Calculated properties

ZrCoH3 (Cmcm), (100) surface, 3.5 Å film | DFT-PBE | surface energy: 1.51 J/m2
wurtzite CdS (P63mc), (10-10) surface, 14.5 Å slab | DFT (r2SCAN) (remark: doubtful: it includes the strain energy of another functional's geometry) | surface energy: 0.42 J/m2
CoPtGeSi (Pmc21), (010) surface, 6.0 Å slab | DFT-PBEsol | surface energy: 2.04 J/m2
TaNbSe8 (P422), (110) surface, 16.7 Å film | DFT-PBEsol | surface energy: 0.18 J/m2
C14 Laves phase TaCo2, (10-10) surface, 8.1 Å slab | PET-OMAD-S (machine-learned potential) | surface energy: 2.83 J/m2
TiHfCN (P4/mmm), (110) surface, 6.7 Å slab | PET-MAD-S 1.6 (machine-learned potential) | surface energy: 1.75 J/m2
C54 TiGe2, (001) surface, 10.9 Å slab | DFT-PBEsol | surface energy: 1.76 J/m2
rutile VO2, (100) surface, 4.5 Å slab | CHGNet 0.3.0 (machine-learned potential) | surface energy: 0.50 J/m2
B2 KCl, (110) surface, 7.9 Å slab | r2SCAN+D4 (remark: doubtful: it includes the strain energy of another functional's geometry) | surface energy: 0.28 J/m2 [measured: KCl (Fm-3m): surface energy = 0.11 J/m² (298 K)]
GaN, (10-10) surface, 8.4 Å slab | revPBE+D3(BJ) (remark: doubtful: it includes the strain energy of another functional's geometry) | surface energy: 2.20 J/m2
ordered Mg0.5Zn0.5O (R3m), (11-20) surface, 4.9 Å slab | DFT-PBE | surface energy: 1.12 J/m2
GaAlO3 (R-3), (0001) surface, 4.5 Å slab | DFT-PBE | surface energy: 1.00 J/m2
L10 FePd, (110) surface, 15.3 Å slab | MACE-MPA-0 (machine-learned potential) | surface energy: 1.73 J/m2
Co2ZrSi2 (I4/mmm), (100) surface, 3.7 Å slab | PET-OMAD-S (machine-learned potential) | surface energy: 2.52 J/m2
Ti2CN (R-3m), (10-10) surface, 5.2 Å film | DFT-PBE (remark: doubtful: it includes the strain energy of another functional's geometry) | surface energy: 3.59 J/m2
Ga2PBi (R3m), (11-20) surface, 8.4 Å slab | AM05 (remark: doubtful: it includes the strain energy of another functional's geometry) | surface energy: 0.35 J/m2
zinc blende BP, (110) surface, 11.2 Å slab | DFT (r2SCAN) | surface energy: 2.10 J/m2
tetragonal SiS2, (110) surface, 8.0 Å slab | DFT-PBEsol (remark: doubtful: it includes the strain energy of another functional's geometry) | surface energy: 0.76 J/m2
B3Sb2As (Imm2), (100) surface, 3.6 Å slab | PET-OMat-S (machine-learned potential) | surface energy: 0.98 J/m2
Y3C2I (P-3m1), (11-20) surface, 7.5 Å slab | DFT (r2SCAN) (remark: doubtful: it includes the strain energy of another functional's geometry) | surface energy: 1.27 J/m2
Ga2AlSb3 (P3m1), (11-20) surface, 4.3 Å slab | SevenNet-0+D3(BJ) (machine-learned potential) | surface energy: 0.52 J/m2
ScCd3 (P63/mmc), (0001) surface, 4.8 Å film | PET-OMat-S (machine-learned potential) | surface energy: 0.71 J/m2
Ta2O5 (Cmmm), (010) surface, 13.0 Å slab | PW91 (remark: doubtful: it includes the strain energy of another functional's geometry) | surface energy: 0.56 J/m2
WC-type TaC, (11-20) surface, 7.6 Å slab | DFT-PBE | surface energy: 2.46 J/m2 [measured: TaC (phase not stated): mean surface energy = 1.29 J/m² (1373 K)]